Simulation summary

RPBE gives diffusion of silicon-site boron via silicon vacancies in fluorite-type cobalt disilicide (path: the lowest for long-range travel) (remark: a rival form or path lies close; not checked against measurements) a ΔP_min, lowest principal value of the transition-state elastic dipole tensor less the orientational average of the ground-state one (P > 0 for expansion) of -4.0 eV, a middle principal value of the elastic dipole difference between the transition state and the orientational average of the ground state, positive for expansion of -0.9 eV and a ΔP_max, largest principal elastic dipole of the transition state after subtracting the orientation-averaged ground-state dipole (positive for dilatation of the crystal) of 13.4 eV.
HSE06 gives diffusion of zirconium-site silicon via zirconium vacancies in monoclinic zirconium oxide (path: the lowest for long-range travel within one plane, charge -4) (remark: a rival form or path lies close; not checked against measurements) a ΔP_min, lowest principal value of the transition-state elastic dipole tensor less the orientational average of the ground-state one (P > 0 for expansion) of -28.5 eV, a middle principal value of the elastic dipole difference between the transition state and the orientational average of the ground state, positive for expansion of -15.7 eV and a ΔP_max, largest principal elastic dipole of the transition state after subtracting the orientation-averaged ground-state dipole (positive for dilatation of the crystal) of 0.9 eV.
HSE06 predicts that ruthenium hopping between interstitial positions in rutile germanium oxide (path: the lowest for long-range travel along one line, charge +2) (remark: a rival form or path lies close; not checked against measurements) has a ΔP_min, lowest principal value of the transition-state elastic dipole tensor less the orientational average of the ground-state one (P > 0 for expansion) of 0.6 eV, a middle principal value of the elastic dipole difference between the transition state and the orientational average of the ground state, positive for expansion of 10.2 eV and a ΔP_max, largest principal elastic dipole of the transition state after subtracting the orientation-averaged ground-state dipole (positive for dilatation of the crystal) of 19.8 eV.
PBEsol gives diffusion of cobalt-site niobium via cobalt vacancies in hcp cobalt metal (path: the lowest for long-range travel) (remark: a rival form or path lies close; the same calculation in RPBE missed its lab check) a ΔP_min, lowest principal value of the transition-state elastic dipole tensor less the orientational average of the ground-state one (P > 0 for expansion) of -2.4 eV, a middle principal value of the elastic dipole difference between the transition state and the orientational average of the ground state, positive for expansion of 5.2 eV and a ΔP_max, largest principal elastic dipole of the transition state after subtracting the orientation-averaged ground-state dipole (positive for dilatation of the crystal) of 7.5 eV.
r²SCAN gives zirconium hopping between interstitial positions in alpha-germanium (path: the lowest for long-range travel, charge +2) (remark: this method missed its lab check) a ΔP_min, lowest principal value of the transition-state elastic dipole tensor less the orientational average of the ground-state one (P > 0 for expansion) of 2.8 eV, a middle principal value of the elastic dipole difference between the transition state and the orientational average of the ground state, positive for expansion of 6.7 eV and a ΔP_max, largest principal elastic dipole of the transition state after subtracting the orientation-averaged ground-state dipole (positive for dilatation of the crystal) of 6.7 eV.
r²SCAN predicts that tantalum hopping between interstitial positions in 4H-carborundum (path: the lowest for long-range travel within one plane, charge 0) (remark: a rival form or path lies close; the supercell may bias an open shell's anisotropy; not checked against measurements) has a ΔP_min, lowest principal value of the transition-state elastic dipole tensor less the orientational average of the ground-state one (P > 0 for expansion) of 0.5 eV, a middle principal value of the elastic dipole difference between the transition state and the orientational average of the ground state, positive for expansion of 4.1 eV and a ΔP_max, largest principal elastic dipole of the transition state after subtracting the orientation-averaged ground-state dipole (positive for dilatation of the crystal) of 11.4 eV.
r²SCAN predicts that sulfur hopping between interstitial positions in diamond (carbon) (path: the lowest for long-range travel, charge 0) (remark: this method missed its lab check) has a ΔP_min, lowest principal value of the transition-state elastic dipole tensor less the orientational average of the ground-state one (P > 0 for expansion) of -21.8 eV, a middle principal value of the elastic dipole difference between the transition state and the orientational average of the ground state, positive for expansion of -10.3 eV and a ΔP_max, largest principal elastic dipole of the transition state after subtracting the orientation-averaged ground-state dipole (positive for dilatation of the crystal) of 43.4 eV.
HSE06 predicts that Mg migration by the interstitial mechanism in theta-Al2O3 (C2/m) (path: the lowest for long-range travel along one line, charge +2) (remark: a rival form or path lies close; not checked against measurements) has a ΔP_min, lowest principal value of the transition-state elastic dipole tensor less the orientational average of the ground-state one (P > 0 for expansion) of -2.5 eV, a middle principal value of the elastic dipole difference between the transition state and the orientational average of the ground state, positive for expansion of 2.1 eV and a ΔP_max, largest principal elastic dipole of the transition state after subtracting the orientation-averaged ground-state dipole (positive for dilatation of the crystal) of 5.5 eV.
HSE06 gives zirconium hopping between interstitial positions in β-trisilicon tetranitride (path: the lowest for long-range travel along one line, charge +2) (remark: the supercell may bias an open shell's anisotropy; not checked against measurements) a ΔP_min, lowest principal value of the transition-state elastic dipole tensor less the orientational average of the ground-state one (P > 0 for expansion) of -4.5 eV, a middle principal value of the elastic dipole difference between the transition state and the orientational average of the ground state, positive for expansion of -3.2 eV and a ΔP_max, largest principal elastic dipole of the transition state after subtracting the orientation-averaged ground-state dipole (positive for dilatation of the crystal) of 5.5 eV.
PBEsol gives V migration by the interstitial mechanism in HfO2 (Pca21) (path: the lowest for long-range travel along one line, charge +2) (remark: depends on the cell's size; the supercell may bias an open shell's anisotropy; not checked against measurements) a ΔP_min, lowest principal value of the transition-state elastic dipole tensor less the orientational average of the ground-state one (P > 0 for expansion) of -16.0 eV, a middle principal value of the elastic dipole difference between the transition state and the orientational average of the ground state, positive for expansion of -8.4 eV and a ΔP_max, largest principal elastic dipole of the transition state after subtracting the orientation-averaged ground-state dipole (positive for dilatation of the crystal) of 12.1 eV.
PBEsol gives phosphorus hopping between interstitial positions in CaF2 (calcium difluoride) (Fm-3m) (path: the lowest for long-range travel within one plane, charge -1) (remark: a rival form or path lies close; not checked against measurements) a ΔP_min, lowest principal value of the transition-state elastic dipole tensor less the orientational average of the ground-state one (P > 0 for expansion) of -7.8 eV, a middle principal value of the elastic dipole difference between the transition state and the orientational average of the ground state, positive for expansion of -4.8 eV and a ΔP_max, largest principal elastic dipole of the transition state after subtracting the orientation-averaged ground-state dipole (positive for dilatation of the crystal) of 10.1 eV.
r²SCAN gives diffusion of copper-site magnesium via copper vacancies in fcc copper (path: the lowest for long-range travel) (remark: the same calculation in PBEsol missed its lab check) a ΔP_min, lowest principal value of the transition-state elastic dipole tensor less the orientational average of the ground-state one (P > 0 for expansion) of -1.4 eV, a middle principal value of the elastic dipole difference between the transition state and the orientational average of the ground state, positive for expansion of 0.5 eV and a ΔP_max, largest principal elastic dipole of the transition state after subtracting the orientation-averaged ground-state dipole (positive for dilatation of the crystal) of 5.9 eV.